compound & symmetry & system & theory & remark & result \\
\hline
Al3Au7 & #186 & neutral Au monovacancy (VAu) (7-fold site), 40-atom cell & r2SCAN & - & average nearest-neighbor outward relaxation at the defect site -0.089 angstrom; largest atomic shift in the host crystal 0.133 angstrom \\
CdCu2SiSSe3 (010) surface & #8 & 8.0 Å film & r2SCAN & - & electron affinity (EA) 4.10 eV \\
γ-trititanium pentoxide & - & Hf-for-Ti substitution (HfTi) (site 2 of 2), 1 in 12 & r2SCAN & doubtful & substitution energy E_sub -0.55 eV \\
Al2GeTe & #122 & Bi-for-Te substitution (BiTe), 1 in 10 & r2SCAN & - & lattice parameter a 5.988 angstrom; c 11.98 angstrom; doped-site bond distance d_avg, averaged over the 4 nearest neighbours 2.733 angstrom; lattice volume change on a per-atom basis 0.337 % \\
Sn3Mg4 & #71 & - & MACE-MPA-0 (machine-learned potential) & - & arithmetic mean of the Voigt and Reuss shear moduli 8.54 GPa; Hill Young's modulus E_H 24.12 GPa; VRH Poisson's ratio 0.411; polycrystalline longitudinal elastic wave velocity v_l 3.547 km/s; transverse acoustic velocity v_T in polycrystalline form 1.376 km/s; elastic Debye temperature θ_D 161.4 K \\
TaSi2 & P3212 & Bi substituting for Si, 1 in 18 & PBEsol & - & substitution energy E_sub 3.27 eV \\
Ga2PdRhSc4 & #166 & - & r2SCAN+SOC & - & mean density of states in a window of roughly ±0.4 eV centred on E_F 0.569 states/eV per atom \\
AuBaGe & #194 & neutral Ge self-interstitial (Ge(i)), 24-atom cell, from the pure elements & MACE-MPA-0 (machine-learned potential) & - & energy of formation 0.66 eV \\
PtMo2Ti3 (110) surface & #123 & 6.7 Å film & r2SCAN & - & average distance from each atom to its closest neighbor 2.658 angstrom; slab thickness d between the centres of the outermost atoms 4.467 angstrom; min. internuclear distance 2.630 angstrom \\
KP2BiS6 & #4 & Br-for-S substitution (BrS) (site 2 of 6), 1 in 24 & r2SCAN & - & substitution energy E_sub 0.73 eV \\
NiCo2 & - & (001)-cut slab, about 10 Å thick ({100} on the underlying cubic axes) & PBEsol & - & lattice parameter a 3.473 angstrom; b lattice parameter 3.473 angstrom; average distance from each atom to its closest neighbor 2.408 angstrom; out-of-plane distance between the outermost atoms 8.509 angstrom \\
BiInMg14 & #187 & neutral In self-interstitial (In(i)), 48-atom cell & PBEsol & - & mean density of states in a window of roughly ±0.4 eV centred on E_F 0.433 states/eV per atom \\